Calculations on a short-circuited TiN(111)/HfO$_{2}$(001)/TiN(111) capacitor with a polar Pca2_1 film and Ti-terminated electrodes (8 cation planes thick, rock-salt TiN strained to fit the film, abrupt single-domain model, polarization counted from cubic fluorite, with 1/2 O added and 1/2 H added for each outermost cation at its top interface, at the bottom electrode) with TASK on r²SCAN+rVV10 geometries (remark: the same calculation in r2SCAN+rVV10 missed its lab check; includes any change in the interface's bonding) yield a ΔΦ$_{B}$ for electrons (P away from electrode − P toward electrode) of -0.14 eV.

Calculations on an H on metal at an O vacancy holding two H (charge 0) in amorphous Ga-Zn oxide (Ga:Zn = 5:1) with LAK on r²SCAN geometries (remark: such values missed their lab check, which had only other elements; a learned potential made the glass; some sites include a lasting rearrangement of the glass) yield a size of the quadrupole coupling C_Q of ²H, mean over the 4 sites where it's bonded to 1 Ga and 1 Zn of 0.079 MHz.

Calculations on MoO2(acac)2 adsorbed on Mo(110) precovered with 4.6 NH per nm² (1.75 nm² cell, acac: acetylacetonate) with r²SCAN+rVV10//rev-vdW-DF2 (remark: the same calculation in rev-vdW-DF2 missed its lab check on clean surfaces; an adsorbed state may be short-lived) yield an E$_{ads}$ − E$_{ads}$(clean surface), positive if weaker of 0.52 eV.

Calculations on the reaction In(CH3)2* → InCH3* + CH3* (decomposition of an adsorbed fragment; the group's CH3 moves to a surface Al atom that is three or more bonds from its site, and its In atom bonds to a surface N atom that is two bonds from its site) at two bonded surface atoms (Al-H and N-In(CH3)2) on (10$\bar{1}$0) face of AlN, otherwise bare (simulation cell of area 1.23 nm²) with transition-state theory on RPBE//r²SCAN+rVV10 (remark: r2SCAN+rVV10 missed its lab check on barriers; the saddle may be that of another motion) yield a log₁₀(k/s⁻¹) for barrier crossing at 1600 °C of 12.6.